Calculated properties

non-crystalline InGaZnO₄, O atom (bonded to 2 Ga and 1 Zn; 2.85 Å from the defect) at interstitial H (charge +1; as a hydroxyl; nearest metals In at 2.4 Å, Zn at 2.5 Å, Zn at 2.6 Å, In at 2.6 Å and Ga at 2.7 Å); LAK on r2SCAN geometries (remark: such values missed their lab check; a learned potential made the glass); NQCC C_Q for ¹⁷O 4.93 MHz
amorphous phase of In-Ga-Zn-O with 4:2:3 cation stoichiometry, O atom (bonded to 1 In, 2 Ga and 1 Zn at 1.86 to 2.25 Å), quenched, defect-free, sample ID 6; HSE06 on r2SCAN geometries (remark: such values missed their lab check; a learned potential made the glass); NQCC C_Q for ¹⁷O -2.40 MHz